{"compound": "clean a-InGaZnO₄ slab", "system": "Zn atom (in CH3Zn; bonded to C, and to 2 O of the surface) of reacted ZnMe2 (split into CH3Zn (on O) and CH3 (on In)), adsorption density 0.86 nm⁻²", "method": "HSE06 ΔSCF on r2SCAN+rVV10 geometries", "remark": "not checked against measurements; one small patch, and a learned potential made the glass; other products may be lower", "core-level Zn 2p3/2 binding-energy shift (relative to Zn bonded to 2 C in gaseous ZnMe2) [eV]": -1.31}
{"compound": "hydroxylated wurtzite ZnO(0001), with 5.6 bridging OH per nm²", "system": "surface Zn atom (bonded to 3 O, and to Cl of the adsorbate; 1.4 Å below the adsorbate-free surface's top heavy atom) beside intact adsorbed MoO2Cl2, coverage 0.92 per nm²", "method": "r2SCAN ΔSCF on r2SCAN+rVV10 geometries", "remark": "its lab check passed, but had no case like this; the slab has an unscreened polarization field; partly dissociated, with a bond stretched by over 18%; the slab's own field lowers the top's lines by roughly 0.2 eV against the substrate's; a bond of the surface opens", "Zn 2p3/2 CLS relative to the substrate component [eV]": 0.71, "initial-state contribution to the Zn 2p3/2 core-level shift relative to the substrate peak [eV]": 0.71}